## complexation of aqueous Ti(OH)4(H2O)2 by C3H7NO3 to form Ti(C3H6NO3)(OH)3(H2O) plus 2 H2O, ligand, in any protonation state: L-serinate
ωB97M-V/SMD//B3LYP-D4 with 12 explicit outer waters results
remark: not checked against measurements, and ωB97M-V/SMD's mean absolute error on binding constants is 1.8 log units
logarithm of the equilibrium constant (log_10 K) at 25 °C: 7.8
standard reaction free energy ΔG° at 25 °C: -44.6 kJ mol⁻¹

## Pd13Tl9 [P-3m1, trigonal], r2SCAN structure
PBEsol results
(ρ₀λ)_a, constant mean free path: 23.9 ×10⁻¹⁶ Ω m²
(ρ₀λ)_c, constant mean free path: 24.4 ×10⁻¹⁶ Ω m²
resistivity scaling figure of merit ρλ (constant-λ approximation, from orientation-averaged σ): 24.1 ×10⁻¹⁶ Ω m²

## gaseous GeEt2Cl2, name: dichlorodiethylgermane
ωB97M-V//ωB97X-D3(BJ) results
remark: not checked against measurements
IE_v: 10.15 eV
adiabatic IE: 9.44 eV
electron affinity (adiabatic): 0.67 eV
vertical detachment energy of the anion: 2.66 eV

## sapphire (aluminum(III) oxide), Zn on the Al site (Zn_Al)
HSE06 results
remark: a lower state may be missing; not checked against measurements
emission FWHM at room temperature for electron capture in charge state 0: 0.65 eV

## bare TiN(100) surface, reaction [C4H9S]* + Ru(tmm)(CO)3 → [C4H9S]Ru(tmm)(CO)2* + CO (Ru(tmm)(CO)3 = tricarbonyl(trimethylenemethane)ruthenium) at a full inhibitor layer of butanethiol (bound by BuSH → C4H9S* + ½ H2; 5.6 per nm²), less one molecule per cell,, 1.78 nm² cell, gas at 10 Pa
transition-state theory on rev-vdW-DF2//r²SCAN+rVV10 results
remark: not checked against measurements; from a constrained structure, not a true saddle; the final products' energy is unknown; the reference layer relaxed to a lower form; with estimated vibrations
log10 of the net turnover frequency in s⁻¹ at 150 °C, neglecting competing reactions: -39.0
log10 of the net turnover frequency in s⁻¹ at 250 °C, neglecting competing reactions: -32.0
log10 of the net turnover frequency in s⁻¹ at 350 °C, neglecting competing reactions: -27.2

## a-GaZnO (Ga:Zn = 1:5), Zn atom (neighbours O at 1.92, 1.97, 2.00 and 2.00 Å; nearest metal Ga at 3.08 Å; 4.64 Å from the defect) at an O vacancy (charge +1; the missing O was bonded to 1 Ga and 2 Zn; nearest metals Ga at 1.8 Å, Zn at 1.9 Å, Zn at 2.6 Å, Zn at 2.8 Å and Zn at 2.9 Å)
LAK on r²SCAN geometries results
remark: not checked against measurements; a learned potential made the glass; the isotropic part lacks core polarization; this form is never the stable one in HSE06
contact hyperfine coupling to the Zn-67 nucleus: 12.0 MHz
smallest-magnitude principal value of the ⁶⁷Zn hyperfine tensor: 11.2 MHz
⁶⁷Zn HFC tensor principal value of intermediate magnitude: 11.5 MHz
⁶⁷Zn hyperfine principal value (largest in magnitude): 13.4 MHz

## elementary step RuHOF3* + * → RuOF3* + H* on Ru(0001)
rev-vdW-DF2 results
remark: this method missed its lab check; further bonds break past the saddle
activation barrier relative to the adsorbed reactant: 0.42 eV

## trisilicon tetranitride, Si primary knock-on atom (PKA), β-Si3N4 structure, bonded to 4 N, 182-atom cell at 0 K, kicked along [0.18 -0.36 0.18 -1], 49° from pointing at a bonded neighbour, on a line that passes 0.8 Å from the Si atom 4.1 Å ahead, one trajectory after a recoil of 67.5 eV
HSE06 on r²SCAN geometries results
remark: not checked against measurements
highest potential energy of any trajectory frame, referenced to the ideal crystal: 49.11 eV

## heavily molybdenum-doped ZnO (P63mc, 2.78% of the zinc replaced, 1.2×10²¹ dopant atoms/cm³), periodic array of neutral dopants, at the undoped r2SCAN lattice, site symmetry 3m, no spin-orbit coupling
r2SCAN results
remark: not checked against measurements
EF − E_CBM of the pure host at equal electron concentration with a homogeneous compensating background charge: 1.691 eV

## gas-phase silylation reaction RhH(CO)4 + SiH4 → Rh(SiH3)(CO)4 + H2
ωB97X-D3(BJ) results
activation entropy ΔS‡ at 298 K and 1 bar for the singlet pathway from isolated reactants: -139.0 J/(mol K)
ZPE contribution to ΔH‡ relative to the separated reactants on the singlet surface: -4.3 kJ mol⁻¹

## alpha-Ga2O3 [R-3c], P on O's site
r²SCAN with HSE06 band edges results
remark: the host's gap may be too narrow; this method missed its lab check
(3+/+) CTL above the VBM: 2.90 eV
(3+/+) CTL below the CBM: 1.73 eV
(+/−) CTL above the VBM: 3.31 eV
(+/−) CTL below the CBM: 1.33 eV

## native cobalt oxide, modelled as wurtzite CoO(0001) with 5.7 bridging OH/nm², tetraisopropoxohafnium adsorbed, 1.40 nm² cell
transition-state theory on rev-vdW-DF2//r²SCAN+rVV10 results
remark: not checked against measurements; includes a rearrangement of the surface; this method nearly closes the oxide's gap
Arrhenius activation energy for molecular desorption (250 °C): 2.33 eV
log10 of the rate constant for non-dissociative desorption in s⁻¹ at 150 °C: -5.5
log10 of the rate constant for non-dissociative desorption in s⁻¹ at 250 °C: -0.2
log10 of the rate constant for non-dissociative desorption in s⁻¹ at 350 °C: 3.4
log10 of the rate constant for non-dissociative desorption in s⁻¹ at 450 °C: 6.0

## aqueous half-reaction [CrO2F3(OH)]²⁻ + 3 H⁺ + 3 e⁻ ⇌ [CrF3(OH)2(H2O)]²⁻
PBE0-D3(BJ)/SMD//B3LYP-D4 with no outer waters results
remark: the same calculation in ωB97M-V/SMD missed its lab check; the method's mean absolute error on like measurements is 0.38 V
standard-state reduction potential referenced to SHE: 1.66 V

## C14 ScRu2
r²SCAN + spin-orbit coupling results
remark: not checked against measurements
AFS (sum of spin-up and spin-down): 29.2 Å⁻²
⟨vF⟩: 3.25 ×10⁵ m/s
electronic density of states at the Fermi energy, N(EF): 1.05 states/(eV atom)

## amorphous In-Ga-Zn oxide (In:Ga:Zn = 2:2:1), O atom (neighbours Ga at 1.86 Å (which has 4 O), Ga at 1.90 Å (5 O), In at 2.14 Å (6 O)), defect-free, quenched sample 6
HSE06 ΔSCF on r²SCAN geometries results
remark: not checked against measurements; a learned potential made the glass
O 1s BE shift vs. mean O BE of the defect-free film: 0.17 eV

## gas-phase fragmentation of the rearranged NiHF⁺ cation to F⁺ and neutral NiH
ωB97M-V//ωB97X-D3(BJ) results
remark: not checked against measurements
D(0 K): 13.78 eV

## substitutional H at a site 4.1 Å below the Cu(111) surface, H sits at the side of the vacancy, whose formation is included
r²SCAN+rVV10 on rescaled rev-vdW-DF2 geometries results
remark: the same calculation in rev-vdW-DF2 missed its lab check on pure metals
substitution energy (H taken from gaseous ½ H2, Cu returned to solid Cu): 1.33 eV

## gaseous HOF⁻, doublet, in loosely held pieces, anion of: hypofluorous acid
ωB97X-D3(BJ) results
O-H internuclear distance: 1.102 Å
O-F internuclear distance: 2.404 Å
F-O-H bond angle: 0 °

## H2 adsorbed on the clean NiAl(110) surface, coverage 1.08 per nm², intact
r²SCAN+rVV10 results
deformation energy of the surface: 0.19 eV
adsorbate contribution to the deformation energy: 0.23 eV
interaction energy of the strained adsorbate and surface in the distortion/interaction analysis: -0.50 eV
nonlocal correlation contribution to the adsorption energy (dispersion): -0.06 eV
change in zero-point energy upon adsorption: 0.10 eV
highest harmonic wavenumber of the adsorbate: 2695 cm^-1

## GeH(GeH3)2-GeH3 + HF reaction in water (Ge-Ge cleavage, Ge cluster model), 3 further explicit waters, etchant at 1 mol/L, direct path with no adduct
ωB97M-V/C-PCM//B3LYP-D4 results
remark: this method missed its lab check; ωB97M-V's barriers for Ge and SiGe are far above those from measured etch rates
Gibbs free energy barrier at 25 °C (largest rise from the reactants or any preceding minimum): 178.5 kJ mol⁻¹
decadic logarithm of the Eyring–Polanyi rate per bond in s⁻¹ at 25 °C with etchant at 1 mol dm⁻³: -18.5

## gas-phase dissociation Zr(OMe)4(CO)⁻ → Zr(OMe)3(CO) + OCH3⁻
ωB97M-V//ωB97X-D3(BJ) results
remark: not checked against measurements
D(0 K): 3.30 eV

## α-cristobalite SiO2 (101) with silanol number αOH = 4.9 nm⁻² (single silanols), C atom (in C12H15HfO; bonded to 3 C and Hf; one of 2 alike) of the adsorbed product of the step O-Hf(MeCp)2(OMe)* + H2O + H2O → O-Hf(MeCp)2(OH)* + MeOH + H2O (earlier: Hf(MeCp)2Me(OMe) binds at O-H and loses Me as CH4), coverage 0.61 per nm²
PBEsol ΔSCF on r²SCAN+rVV10 geometries results
remark: its lab check passed, but had no case like this; the product may have lower forms
binding energy Eb of the carbon 1s level with respect to the vacuum level of the surface without adsorbates (calibrated to one measured line): 290.59 eV

## the C54 TiSi2(001) / 4 atomic planes of hcp Ti(0001) / bcc Mo(110) junction, listed from the bottom up, matched at 7:19:21 surface cells, strained by up to 2.9%, each crystal's close-packed rows turned from the last one's by 11° then 0°, with a the shortest axis and c the longest
r²SCAN + Landauer transport results
remark: this method missed its lab check on sharp joins of pure metals; an idealized interface; a lower structure may exist
specific resistance (resistance × area): 4.24 fΩ m²
⟨R⟩ for electrons incident from the bottom TiSi2: 65.7 %
average probability that an electron coming from the upper Mo is reflected: 85.1 %
specific Landauer conductance (per unit area): 0.1778 ×10¹⁵ S/m²

## clean Si(001)-2×1, reaction GeH3SiH3(g) → GeH2SiH3* + H* (dissociative adsorption) at the two atoms of one dimer (bare Si and bare Si), 2.36 nm² cell
transition-state theory on HSE06-D3(BJ)//r²SCAN+rVV10 results
remark: r2SCAN+rVV10 missed its lab check on barriers
log10 of the first-order rate constant in s⁻¹ for barrier crossing from the adsorbed state at 1000 °C: 11.2

## one N atom replacing one O atom in amorphous In-Ga-Zn oxide (In:Ga:Zn atomic ratio 5:1:6), at an O site originally bonded to Zn at 1.94 Å, Zn at 1.97 Å, Zn at 2.03 Å, In at 2.10 Å, Fermi level at the conduction band minimum, against ½N2 and ½O2
DD-PBE0 results
remark: a learned potential made the glass; not checked against measurements, and a related check on crystals missed; a single hole may be bound too weakly; one site in one model
formation energy in charge state 0: 4.98 eV

## Lu-substituted Al0.83Sc0.17N in the layered hexagonal phase, kept flat, with Lu at 2.08% cation-site occupancy, stress-free, one quasi-random Al39Sc8LuN48 cell
PBEsol results
remark: not checked against measurements
unit-cell parameter a: 3.383 Å
c-axis lattice constant: 4.222 Å

## t-phase (P42/nmc) HfO2 with Y and Ti dopants on 6.25% and 3.12% of the cation sites and compensating vacancies on 1.56% of the O sublattice, stress-free, one quasi-random Hf29Y2TiO63 cell
HSE06 on r²SCAN+rVV10 geometries results
remark: not checked against measurements
theoretical electronic band gap (counting any defect levels): 5.37 eV

## bare (110) face of molybdenum, 1-hexyne adsorbed, 1.12 nm² cell
rev-vdW-DF2//r²SCAN+rVV10 results
remark: this method missed its lab check on desorption
adsorption energy for molecular (undissociated) adsorption, negative if favourable: -4.26 eV

## OH-terminated amorphous HfO2 (6.7 OH nm⁻²), reaction O-H* + HfCp(NMe2)3 → O-Hf(C5H5)(NMe2)2* + HNMe2 (HfCp(NMe2)3 = (cyclopentadienyl)tris(dimethylamido)hafnium) at a full inhibitor layer of HCOOH (bound by HCOOH + OH* → CHO2* + H2O; 6.7 per nm²), less one molecule per cell,, 1.19 nm² cell, gas at 10 Pa
transition-state theory on HSE06-D3(BJ)//r²SCAN+rVV10 results
remark: not checked against measurements; a lower path may exist; a surface atom is drawn up, over an unknown barrier; from a constrained structure, not a true saddle; one patch of a glass that a learned potential made; other bonds change too; the top may be a constrained point on the way into the layer; with estimated vibrations
log10 of the net turnover frequency in s⁻¹ at 150 °C, neglecting competing reactions: -21.9
log10 of the net turnover frequency in s⁻¹ at 250 °C, neglecting competing reactions: -19.1
log10 of the net turnover frequency in s⁻¹ at 350 °C, neglecting competing reactions: -17.2

## the gas-phase dissociative electron attachment e⁻ + PdF3 → PdF2 + F⁻
r²SCAN-D4//ωB97X-D3(BJ) results
remark: not checked against measurements; a ground state's spin is unsure
0 K thermochemical limit for the reaction: -0.90 eV

## Si on Ti's site in a stack of monoclinic HfO2(010) between TiN(001) electrodes, in the electrode's outer plane at interface 1, at a site bonded to 5 N + 1 O, 9.4×10¹³ per cm²
LAK results
remark: one site in one model
silicon Bader charge: 3.16 e

## perovskite-type CaTiO3 in which hafnium replaces 5 of the titanium atoms in 8 formula units, one quasi-random cell, stress-free, space group P1, pseudocubic axes a ≤ b ≤ c, single domain at 0 K and fixed strain
LDA results
remark: not checked against measurements; the cell is polar, so this may be a frozen ferroelectric's response; r2SCAN+rVV10 overestimates undoped CaTiO3's permittivity
εr along a between E = −1 and +1 MV/cm: 46.2
P_ind at 1 MV/cm along the less polarizable of +a and −a: 3.81 μC/cm²
energy storage density at 1 MV/cm along the a axis, in the stiffer sense: 1.88 J/cm³
P(1 MV/cm) − P(0) along a in the softer sense: 4.20 μC/cm²
energy stored per unit volume at 1 MV/cm along a, in the more easily polarised sense: 2.16 J/cm³